crystal & space group & system & theory & remark & ¹⁷O hyperfine coupling (Axx + Ayy + Azz)/3 [MHz] & uniaxial hyperfine constant b of the oxygen-17 nucleus (A∥ = a + 2b) [MHz] & ¹⁷O NQCC [MHz] & spin density integrated over the atom's Voronoi cell [electrons] \\
\hline
theta-alumina & - & Mg_{Al} defect, charge +1, spin 1, on the Al site with 6 O at a mean 1.93 Å, about Cs symmetry, nucleus: O with 3 Al at 1.77 to 1.90 Å, 3.06 Å from the atom with the most spin & PBEsol on HSE06 geometries & - & -2.04 & -4.22 & 1.78 & 0.056 \\
low quartz (silica) & - & (Ga_{Si}–Li_{i}) defect complex, charge -1, spin 1/2, about C1 symmetry, nucleus: O with 1 Si at 1.58 Å, 1 Li at 1.82 Å and 1 Ga at 2.01 Å, 2.01 Å from the atom with the most spin & DD-PBE0 on HSE06 geometries & this charge is never the stable one & -28.3 & -1.36 & -4.26 & 0.011 \\
monoclinic zirconia & - & (F_{O}–Ge_{Zr}) defect complex, charge 0, spin 1/2, on the O site with 3 Zr at a mean 2.09 Å, about C1 symmetry, nucleus: O with 1 Ge at 1.83 Å and 2 Zr at 2.07 to 2.17 Å, 1.83 Å from the atom with the most spin & PBEsol on HSE06 geometries & this charge is never the stable one & -39.8 & -11.3 & -3.71 & 0.071 \\
cubic yttrium oxide & Ia-3 & (Ge_{Y}–O_{i}) defect complex, charge 0, spin 1/2, on the Y site with 6 O at a mean 2.28 Å, about C1 symmetry, nucleus: O with 1 Ge at 1.81 Å and 3 Y at 2.33 to 2.44 Å, 4.92 Å from the atom with the most spin & DD-PBE0 on HSE06 geometries & this charge is never the stable one & -4.04 & -2.49 & -4.82 & 0.013 \\